First-principles data

hydrogenated amorphous silicon carbon nitride (SiCN:H) with 39 at.% H (model composition Si36N22C28H54), reaction Si-H + HF → Si-F + H2 of one molecule with one Si-H bond, single site chosen for low TS energy, bond length: 1.49 Å, attacked Si coordination: 1 H + 2 N + 1 C, leaving H coordination: 1 Si | transition-state theory on r2SCAN+rVV10 (remark: not checked against measurements; the glass is a bond-switching model; other bonds change too; the highest of 2 saddles; rough, as the saddle's unstable mode wasn't resolved; no tunnelling or back reaction) | lg A at 900 °C (prefactor A in s⁻¹, incl. ZPVE contribution) 12.8
porous organosilicate glass (SiCOH) with two methyl groups to three Si (modelled as Si27C18O45H54), reaction Si-O + H2 → Si-H + H-O of one molecule with one Si-O bond, at one 1.63 Å bond picked as typical, with the attacked Si bonded to 3 O and 1 C, and the leaving O to 2 Si at an angle of 133° to the bond | transition-state theory on r2SCAN+rVV10 (remark: not checked against measurements; the glass is a bond-switching model; no tunnelling or back reaction) | lg A at 25 °C (prefactor A in s⁻¹, incl. ZPVE contribution) 10.2 | log10 of the reaction rate constant k in s⁻¹ at 400 °C, starting from the molecular precursor state beside the bond -10.6 | log10 per-bond rate (s⁻¹, equilibrated with 1 bar of gas, 400 °C) -14.0 | lg A at 400 °C (prefactor A in s⁻¹, incl. ZPVE contribution) 10.1 | log10 of the reaction rate constant k in s⁻¹ at 900 °C, starting from the molecular precursor state beside the bond -1.9 | log10 per-bond rate (s⁻¹, equilibrated with 1 bar of gas, 900 °C) -5.2